Simulation summary

crystal, case, method, remark, ΔE_vac relative to the adsorbate-free surface [eV]
bare AlN(10-10), "intact adsorbed AsH3, coverage 1.08 per nm²", r²SCAN on r²SCAN+rVV10 geometries, "at best metastable, as a reacted form is lower", -0.65
clean (110)-oriented In0.5Ga0.5As surface, "intact adsorbed PH3, adsorbed at an areal density of 0.69/nm²", r²SCAN on r²SCAN+rVV10 geometries, the alloy is an ordered stand-in, -0.49
F/a-HfO2 at 6.7 F atoms nm⁻², "intact adsorbed NH3, adsorbed at an areal density of 0.84/nm²", r²SCAN on r²SCAN+rVV10 geometries, "one small patch, and a learned potential made the glass; the surface is metastable, as it has a lower form; a bond of the surface opens", -0.64
2×1-reconstructed Si(100) slab with both atoms of every dimer singly Cl-terminated, "reacted SF4 (split into F2S (with no bond to the surface) and 2 × F (on Si)), adsorbed at an areal density of 0.85/nm²", r²SCAN on r²SCAN+rVV10 geometries, other products may be lower, 0.18
clean hexagonal 4H-SiC(11-20), "reacted acetylacetone (enol) (split into C5H7O2 (on C and Si) and H (on C)), adsorbed at an areal density of 0.93/nm²", r²SCAN on r²SCAN+rVV10 geometries, other products may be lower, -0.58
α-cristobalite SiO2(101) with 2.4 OSiMe3 and 2.4 OH per nm², "intact adsorbed BuPO3H2, coverage 0.61 per nm²", r²SCAN on r²SCAN+rVV10 geometries, one of several forms of this termination, -0.14
"La2O3(0001) (hexagonal, hydroxylated, 10.0 OH/nm²)", "adsorbed product of the step O-Ti(NMe2)3* + H2O → O-Ti(NMe2)2(OH)* + HNMe2 (earlier: Ti(NMe2)4 binds at O-H and loses NMe2 as HNMe2), adsorbed at an areal density of 0.83/nm²", r²SCAN on r²SCAN+rVV10 geometries, "one of several forms of this termination; the surface is metastable, as it has a lower form; the product may have lower forms", 0.46
"OH-covered β-Ga2O3(010) (terminal hydroxyl density 5.8 nm⁻², bridging hydroxyl density 5.8 nm⁻²)", "adsorbed product of the step O-H* + Si2Cl6 → O-Si(SiCl3)Cl2* + HCl (SiCl3 = trichlorosilyl), adsorbed at an areal density of 0.73/nm²", r²SCAN on r²SCAN+rVV10 geometries, the product may have lower forms, 0.58
"hydroxylated monoclinic ZrO2(-111), with 4.5 bridging OH per nm²", "intact adsorbed SiH3(NiPr2), coverage 0.75 per nm²", r²SCAN on r²SCAN+rVV10 geometries, a bond of the surface opens, 0.06